BaTlPSe4 [No. 11] was studied in r2SCAN+SOC, where its valence spin splitting equals 0.00 meV, its valence spin splitting coefficient α equals 0.00 eV Å, its conduction spin splitting equals 0.00 meV and its conduction spin splitting coefficient α equals 0.00 eV Å.

CaAlNpO6 [P-31c] was studied in r2SCAN+SOC, where its valence spin splitting equals 0.00 meV, its valence spin splitting coefficient α equals 0.00 eV Å, its conduction spin splitting equals 0.00 meV and its conduction spin splitting coefficient α equals 0.00 eV Å.